Formula & Space group & System & Theory & Lowest optical phonon at the zone centre (negative if imaginary) [cm⁻¹] \\
\hline
XeF2 & I4/mmm & P = 6 GPa & LDA & 192.2 \\
CsLi2RhCl6 & R-3 & at 6 GPa & PBEsol & 54.00 \\